Calculated properties

At the r2SCAN meta-GGA level, Cd on Si's site in RuSi (Pm-3m) shows a Bader charge of Cd of 0.43 e, a magnetic moment of Cd of 0 μB, a relaxation volume of 6.3 Å³, a shortest Cd-Ru distance of 2.64 Å and a shortest Cd-Si distance of 2.92 Å.

According to r2SCAN meta-GGA, As on Te's site in zinc-blende CdTe (F-43m) (charge -1) has a Bader charge of Cd (mean over 4 atoms 2.6 Å from the defect's centre) of 0.57 e and a Bader charge of Te (mean over 12 atoms 4.6 Å from the defect's centre) of -0.60 e.

At the r2SCAN meta-GGA level, one extra Cd atom in titanium diboride (P6/mmm) (kick-out configuration on an B site) shows a Bader charge of Cd of -0.50 e, a magnetic moment of Cd of 0 μB, a relaxation volume of 27.0 Å³, a shortest Cd-B distance of 2.03 Å and a shortest Cd-Ti distance of 2.50 Å.

At the r2SCAN meta-GGA level, migration of the Cd interstitial in diniobium nitride (P-31m) shows a Bader charge of Cd (in the lowest state) of -0.90 e, a magnetic moment of Cd (in the lowest state) of 0 μB, a relaxation volume (in the lowest state) of 24.0 Å³ and a shortest Cd-Nb distance (in the lowest state) of 2.47 Å.